| Formula | Symmetry | System | Functional | Remark | Result |
|---|---|---|---|---|---|
| PdSiSe3 | C2/m, #12 | H interstitial | r²SCAN+rVV10, against HSE06's band edges | - | deepest defect transition level, from the nearer of the VBM and CBM 0.51 eV; donor transition level below the conduction band minimum 0.51 eV; defect acceptor level above the valence band edge 1.72 eV; formation energy of interstitial H⁺ with the Fermi level at the valence band maximum 0.26 eV |
| MgZn7O8 | P3m1, #156 | substitutional Bi impurity at the Mg site | r²SCAN, against HSE06's band edges | - | deepest defect transition level, from the nearer of the VBM and CBM 0.46 eV |
| SnGe7Te8 | R3m | interstitial N | r²SCAN+rVV10, against HSE06's band edges | - | deepest defect transition level, from the nearer of the VBM and CBM 0.24 eV |
| Ag2HgSiSeS3 | Cm | Al on Si's site | a hydrogen-like model (on r²SCAN's band mass) | a hydrogen-like estimate | deepest defect transition level, from the nearer of the VBM and CBM 0.07 eV; acceptor transition level of the dopant relative to the valence-band maximum 0.07 eV |
| InGa7As8 | F-43m, #216 | Zn interstitial | a hydrogen-like model (on r²SCAN's band mass) | a hydrogen-like estimate | deepest defect transition level, from the nearer of the VBM and CBM 0.02 eV |
| Cu2ZnSiTe2Se2 | C2, #5 | substitutional As impurity at the Se site | r²SCAN, against HSE06's band edges | - | deepest defect transition level, from the nearer of the VBM and CBM 0.16 eV; defect acceptor level above the valence band edge 0.16 eV; classical barrier for nonradiative carrier capture 4.09 eV; acceptor-related photoluminescence band maximum ħω_max 1.11 eV |
| Na3TlAg2O6 | C2/m | interstitial H | r²SCAN+rVV10, against HSE06's band edges | - | deepest defect transition level, from the nearer of the VBM and CBM 0.71 eV; donor transition level below the conduction band minimum 0.71 eV; formation energy of interstitial H⁺ with the Fermi level at the valence band maximum -1.59 eV |
| Zn3TeSe2 | Cc, #9 | H interstitial | r²SCAN+rVV10, against HSE06's band edges | - | deepest defect transition level, from the nearer of the VBM and CBM 1.02 eV; donor transition level below the conduction band minimum 1.02 eV; defect acceptor level above the valence band edge 1.26 eV; formation energy of interstitial H⁺ with the Fermi level at the valence band maximum 1.05 eV |
| Hg2CdTe2S | Cmc21, #36 | H interstitial | a hydrogen-like model (on r²SCAN+rVV10's band mass) | a hydrogen-like estimate | deepest defect transition level, from the nearer of the VBM and CBM 0.00 eV; donor transition level below the conduction band minimum 0.00 eV |
| InGa7Sb8 | F-43m, #216 | H interstitial | r²SCAN+rVV10, against HSE06's band edges | - | deepest defect transition level, from the nearer of the VBM and CBM 0.29 eV; donor transition level below the conduction band minimum 0.29 eV; defect acceptor level above the valence band edge 0.33 eV; formation energy of interstitial H⁺ with the Fermi level at the valence band maximum 1.70 eV |
| Ag2HgGeTe2Se2 | C2 | interstitial H | a hydrogen-like model (on r²SCAN+rVV10's band mass) | a hydrogen-like estimate | deepest defect transition level, from the nearer of the VBM and CBM 0.01 eV; donor transition level below the conduction band minimum 0.01 eV |
| Sn5Se4 | P21/c, #14 | H interstitial | r²SCAN+rVV10, against HSE06's band edges | - | deepest defect transition level, from the nearer of the VBM and CBM 0.03 eV; donor transition level below the conduction band minimum 0.03 eV; defect acceptor level above the valence band edge 0.32 eV; formation energy of interstitial H⁺ with the Fermi level at the valence band maximum 0.93 eV |
| SiSeS | P21/c, #14 | substitutional B impurity at the Si site | r²SCAN+rVV10, against HSE06's band edges | - | deepest defect transition level, from the nearer of the VBM and CBM 1.02 eV; defect acceptor level above the valence band edge 1.02 eV |
| Mg5ZnN4 | Pmmn, #59 | Ag interstitial | r²SCAN, against HSE06's band edges | - | deepest defect transition level, from the nearer of the VBM and CBM 0.46 eV |
| HgZn3Te4 | Pmn21, #31 | substitutional Li impurity at the Zn site | a hydrogen-like model (on r²SCAN+rVV10's band mass) | a hydrogen-like estimate | deepest defect transition level, from the nearer of the VBM and CBM 0.05 eV; defect acceptor level above the valence band edge 0.05 eV |
| ZrSe2 | P-3m1, #164 | Fe interstitial | r²SCAN+rVV10, against HSE06's band edges | - | deepest defect transition level, from the nearer of the VBM and CBM 0.22 eV |
| tetragonal ZrO2 | - | Al interstitial | r²SCAN, against HSE06's band edges | - | deepest defect transition level, from the nearer of the VBM and CBM 0.85 eV |
| HfZrO4 | P21/c, #14 | substitutional Mg impurity at the Zr site | r²SCAN, against HSE06's band edges | - | deepest defect transition level, from the nearer of the VBM and CBM 0.99 eV |
| beta-Al2TiO5 | Cmcm | Be on Al's site | r²SCAN, against HSE06's band edges | - | deepest defect transition level, from the nearer of the VBM and CBM 1.33 eV; defect acceptor level above the valence band edge 1.33 eV |
| BaGe4O9 | P321, #150 | substitutional Ga impurity at the Ge site | r²SCAN, against HSE06's band edges | - | deepest defect transition level, from the nearer of the VBM and CBM 1.63 eV; defect acceptor level above the valence band edge 1.63 eV |
| orthorhombic perovskite ZnGeO3 | - | substitutional Ca impurity at the Ge site | r²SCAN, against HSE06's band edges | - | deepest defect transition level, from the nearer of the VBM and CBM 1.15 eV |
| SnS2 | Fd-3m, #227 | Co interstitial | r²SCAN, against HSE06's band edges | - | deepest defect transition level, from the nearer of the VBM and CBM 0.59 eV |
| Y3ScO6 | R-3, #148 | O antisite on the Sc site | r²SCAN, against HSE06's band edges | - | deepest defect transition level, from the nearer of the VBM and CBM 2.21 eV |